DFT (PBE) run on germanium dioxide (C2/m), (0 0 1) surface plane, t_film = 6.4 Å finished: ionization potential (IP) = 7.54 eV
PBE+D3(BJ) run on MoSeTe (P-3m1), free-standing 2D crystal, thickness 1 layer (remark: doubtful) finished: ionization potential (IP) = 4.74 eV
DFT (PBE) run on gallium phosphate (I-4), (1 0 0) surface plane, t_film = 4.9 Å (remark: doubtful: it includes the strain energy of another functional's geometry) finished: E_surf = 0.84 J/m²
DFT (PBEsol) run on Mg3Cd3Zn6Se4S8 (Cm) finished: mean atomic volume = 22.5 Å³/atom
optB88-vdW run on Sc2In2AlN5 (Imm2), (0 1 0) surface plane, t_film = 4.5 Å finished: computed VBM–CBM gap = 0.99 eV
DFT (PBE) run on Sr2MnSnO6 (P-3m1) finished: theoretical density = 5.069 g/cm3, ⟨d_NN⟩ = 2.085 Å, lattice parameter a = 5.654 Å, cell parameter along the c axis = 5.264 Å, average distance between Sr and its 9 nearest neighbours = 2.779 Å
vdW-DF2 run on epsilon-GaTe (P-6m2), sheet, 3 layers finished: conduction band minimum below the vacuum level = 4.21 eV
DFT (PBE) run on MgCdSn2O6 (Cm) finished: average distance between Cd and its 4 nearest neighbours = 2.257 Å, average distance between Mg and its 4 nearest neighbours = 2.014 Å
DFT (PBE) run on CoNiTe4 (P-3m1), (10-10) surface plane, t_film = 13.3 Å finished: E_surf = 0.52 J/m²
WC run on MgZn2Te3 (Imm2), (1 0 0) surface plane, t_film = 8.7 Å finished: conduction band minimum below the vacuum level = 3.38 eV
DFT (PBEsol) run on WMoS2Se2 (Cm), free-standing 2D crystal, 5L finished: ionization potential (IP) = 5.06 eV
DFT-LDA run on rock salt lead telluride (Fm-3m), (1 1 0) surface plane, t_film = 11.4 Å finished: computed E_g (direct) = 0.348 eV; vs experiment: bulk PbTe (rocksalt, Fm-3m): smallest direct gap = 0.32 eV (300 K, direct)
r2SCAN meta-GGA run on Hf2N2O (I4/mmm), neutral missing Hf atom, 25-site supercell, all Δμ = 0 relative to the elemental phases finished: energy of formation = 14.76 eV
DFT (PBEsol) run on MgS (P63mc), (10-10) surface, 6.9 Å film finished: ionization potential (IP) = 6.15 eV
SCAN run on YScInN3 (C2/m) (remark: doubtful: it includes the strain energy of another functional's geometry) finished: ΔH_f = -1.33 eV/atom
HSE06@PBE run on Y2TeO6 (R-3), (10-11) surface plane, t_film = 14.7 Å finished: conduction band minimum below the vacuum level = 2.60 eV
PBE+D3 run on SnGeSb4Te8 (Cm), free-standing 2D crystal, 2L (remark: doubtful) finished: E_vac − E_F = 4.94 eV
DFT (PBEsol) run on BAlN2 (Pmn21), (100) surface, 9.9 Å film finished: computed E_g (direct) = 2.900 eV
r2SCAN+SOC run on CaPd5 (P6/mmm), Sr-on-Ca substitution, 1 of 6 replaced finished: D(E) averaged from about 0.4 eV below to about 0.4 eV above E_F = 0.769 states/eV per atom
SevenNet-l3i5 (machine-learned potential) run on Ba2LaTaO6 (R-3), neutral missing O atom, 30-site supercell, all Δμ = 0 relative to the elemental phases finished: energy of formation = 6.17 eV
HSE06@PBE run on HfZrO4 (Cmmm) finished: computed VBM–CBM gap = 5.54 eV
DFT (PBEsol) run on Sc2S2Se (I-4m2), (100) surface, 11.3 Å film finished: E_vac − E_F = 5.72 eV
HSE06 hybrid DFT run on weberite-type Na2NiGaF7 (remark: not the ground state) finished: net magnetization = 0.18 Bohr magnetons per atom
DFT (PBEsol) run on Mo5B2Si (I4/mcm) finished: D(E) averaged from about 0.4 eV below to about 0.4 eV above E_F = 0.612 states/eV per atom